Computed values

## single Co adatom at a close-packed step of Pt(100)
r²SCAN+rVV10 results
remark: this method missed its lab check on metal adatoms; the program warned about an electronic state
ΔE<sub>ads</sub> at the bottom of the step, from the free atom (negative for exothermic adsorption): -5.138 eV

## Fe(C<sub>6</sub>H<sub>4</sub>NS)(C<sub>5</sub>H<sub>5</sub>)(s), molecular solid, space group: Pnma, formula units per primitive cell: 4
rev-vdW-DF2 results
average iron–carbon bond length: 2.036 Å
closest intermolecular C···H contact: 2.76 Å
closest intermolecular N···H contact: 2.66 Å
shortest nonbonded H...H distance between molecules: 2.27 Å